DFT results

Ti2AlN MAX phase, (10-10) face; the study of adsorption in HSE06+D4 (starting from r2SCAN's structures); H adsorption energy (HSE06+D4) -0.95 eV; N adsorption energy (HSE06+D4) -2.06 eV; ΔE_H* − ΔE_N* at the HSE06-D4 level 1.11 eV
Ti3TaN4 (#221), (100) face; the study of adsorption in HSE06+D4 (starting from r2SCAN's structures); H adsorption energy (HSE06+D4) -0.48 eV; HSE06-D4 adsorption energy of OH -1.39 eV; E_ads(H) − E_ads(OH) (HSE06+D4) 0.91 eV
LaCu4 (#119), (112) face; the study of adsorption in HSE06+D4 (starting from r2SCAN's structures); H adsorption energy (HSE06+D4) -0.903 eV
W3Be2B2 (#71), (001) face; the study of adsorption in HSE06+D4 (starting from r2SCAN's structures) (remark: on one of two sides that nearly tie); H adsorption energy (HSE06+D4) -0.69 eV